Calculations on B on Sr's site in Aurivillius-phase SrBi2Ta2O9 (Cmc21) with DD-RSH-CAM yield a shortest B–O separation, defect charge +1 of 1.35 angstrom and a magnitude of the B displacement from its lattice site for defect charge +1 of 1.64 angstrom.